r2SCAN+rVV10 run on cyclopentadienyldicarbonylcobalt(I) on bare Pt(111), coverage 0.94 per nm², intact (remark: the program warned about an electronic state) finished: shortest interfacial Co-Pt bond, adsorbate Co to substrate Pt = 2.69 Å, shortest interfacial C-Pt bond, adsorbate C to substrate Pt = 1.98 Å, largest change in Co-C bond length on adsorption = 0.172 Å, largest-magnitude change in C-C bond length on adsorption (signed) = -0.023 Å, largest change in C-O bond length on adsorption = 0.022 Å